Computed values

| Crystal | Case | Method | Remark | Result |
|---|---|---|---|---|
| silicon dangling bond with two O back-bonds and one Si back-bond near the SiO2/Si(110) interface | 1.4 Å into the amorphous SiO2 from interface 1, total charge 0, reaction: Si-H + NH3 → Si-NH2 + H2 | DFT (r2SCAN) | one path at one site in one model; an end point may not be fully relaxed; more than one step, with one saddle converged; the path dips below its start; only H's modes are counted; not checked against measurements | ZPE(TS) − ZPE(initial state), H isotope -0.188 eV; change in forward barrier height due to zero-point energy, deuterated -0.133 eV; ZPVE correction to the reverse reaction barrier with H 0.043 eV; ΔE_ZPE,rev (D) 0.030 eV; zero-point energy contribution to ΔE of reaction, with hydrogen -0.231 eV; difference in zero-point energy between products and reactants, with deuterium -0.163 eV |
| N vacancy close to the Si3N4/Al0.25Ga0.75N interface for the two polar orientations of Al0.25Ga0.75N | 1.8 Å into the amorphous Si3N4 from interface 2, the N face, (000-1), of Al0.25Ga0.75N against Si3N4, total charge +2, reaction: H in the N vacancy → the vacancy + H on a nearby anion | DFT (r2SCAN) | one path at one site in one model; only H's modes are counted; not checked against measurements | ZPE(TS) − ZPE(initial state), H isotope -0.073 eV; change in forward barrier height due to zero-point energy, deuterated -0.052 eV; ZPVE correction to the reverse reaction barrier with H -0.153 eV; ΔE_ZPE,rev (D) -0.108 eV; zero-point energy contribution to ΔE of reaction, with hydrogen 0.080 eV; difference in zero-point energy between products and reactants, with deuterium 0.056 eV |
| vacant N site close to the coherent, pseudomorphic Al0.25Ga0.75N/GaN(0001) interface | 1.6 Å into the GaN from interface 1, the Ga face, (0001), of GaN against Al0.25Ga0.75N, total charge +2, reaction: H in the N vacancy → the vacancy + H on a nearby anion | DFT (r2SCAN) | one path at one site in one model; only H's modes are counted; not checked against measurements | ZPE(TS) − ZPE(initial state), H isotope 0.012 eV; change in forward barrier height due to zero-point energy, deuterated 0.008 eV; ZPVE correction to the reverse reaction barrier with H -0.157 eV; ΔE_ZPE,rev (D) -0.111 eV; zero-point energy contribution to ΔE of reaction, with hydrogen 0.168 eV; difference in zero-point energy between products and reactants, with deuterium 0.119 eV |
| SiCl2* → SiCl* + Cl* on O-precovered Co/Si-terminated CoSi(100) (10.2 O/nm²) | surface cell area 1.17 nm² | rev-vdW-DF2 | the saddle has no imaginary mode on a rigid slab; the surface itself rearranges; counts from the reactant's rearranged layer; may include a further rebuilding of the surface | ZPE correction to the forward barrier -0.01 eV |
| a Ge dangling bond (backed by three O) near the interface of GeO2 on Ge(001) | 3.7 Å into the amorphous GeO2 from interface 2, total charge 0, reaction: Ge-H + HCl → Ge-Cl + H2 | DFT (r2SCAN) | one path at one site in one model; an end point may not be fully relaxed; the reactants have a lower arrangement; only H's modes are counted; not checked against measurements | ZPE(TS) − ZPE(initial state), H isotope -0.090 eV; change in forward barrier height due to zero-point energy, deuterated -0.063 eV; ZPVE correction to the reverse reaction barrier with H -0.031 eV; ΔE_ZPE,rev (D) -0.022 eV; zero-point energy contribution to ΔE of reaction, with hydrogen -0.058 eV; difference in zero-point energy between products and reactants, with deuterium -0.041 eV |
| a regular Si-O bond near the interface of orthorhombic Hf0.5Zr0.5O2(100) on amorphous SiO2 | 0.6 Å into the amorphous SiO2 from interface 1, total charge 0, reaction: among the atoms of Si-O + NH3, a step that breaks Hf-O, Hf-O and N-H and forms Hf-O and O-H | DFT (r2SCAN) | one path at one site in one model; a more direct path may be much lower; only H's modes are counted, with one too many at the saddle; not checked against measurements | ZPE(TS) − ZPE(initial state), H isotope -0.067 eV; change in forward barrier height due to zero-point energy, deuterated -0.048 eV; ZPVE correction to the reverse reaction barrier with H -0.019 eV; ΔE_ZPE,rev (D) -0.013 eV; zero-point energy contribution to ΔE of reaction, with hydrogen -0.049 eV; difference in zero-point energy between products and reactants, with deuterium -0.034 eV |